formula  space group  theory  remark  average electron effective mass [m_e]
Al2 Na2 P2 S1  C2/m, monoclinic  PBEsol  doubtful  0.53
SP2O6F2  P-3  LDA  -  3.14
Ag2 K1 P1 Te4  I-42m, tetragonal  r2SCAN  doubtful: the gap is so narrow that the bands may be inverted  0.59
Rb2KInI2Br2  P2/m  PBEsol  doubtful  0.48
Cd1 S1 Se3 Zn3  Cm, monoclinic  TASK  -  0.17
Al1 Ga1 In2 S2 Se4  P1, triclinic  r2SCAN+D3(BJ)-ATM  -  0.21
beryllium zinc sulfide (BeZnS2)  P-4m2, tetragonal  OFR2  -  0.42
As1 Mg2 P3 Si2  C2, monoclinic  HSE06  -  0.34
AgInSnTe4  I-4  r2SCAN  -  0.12
Br1 I2 Lu1  P21/m, monoclinic  PBEsol  -  0.76
Bi1 In1 Sb2 Se6  R3m, rhombohedral  rVV10  doubtful: the gap is so narrow that the bands may be inverted  0.23
cesium tin lead antimonide (Cs4Sn3PbSb4)  P3m1, trigonal  PBEsol  doubtful  0.19
F6 In1 Na1 Si1  P312, trigonal  r2SCAN  -  0.92
YScSe2O6F2  Pm  PBEsol  -  2.40
Ca1 Cu2 S4 Si1  I-42m, tetragonal  mTASK  doubtful  0.65
gallium scandium aluminum oxide (Ga6ScAlO12)  R-3, rhombohedral  LDA  -  0.28
Ge1 Hg1 Rb2 Se4  I-42m, tetragonal  r2SCAN  -  0.48
barium palladium oxide (BaPdO3)  P6322, hexagonal  SCAN+rVV10  doubtful  2.02
Br2 I1 La1  R-3m, rhombohedral  r2SCAN  doubtful  8.50
potassium sodium tin bromide (KNaSn2Br6)  R3, rhombohedral  TASK  -  0.87
sodium gold strontium selenide (NaAuSrSe2)  P2/c, monoclinic  AM05  -  0.36
sodium strontium phosphide (NaSrP)  F-43m, cubic  r2SCAN  -  0.24
rubidium lithium hafnium selenide (Rb2Li2HfSe4)  C222, orthorhombic  LDA  -  0.51
Cd2Zn2STe3  Pmm2  LDA  -  0.07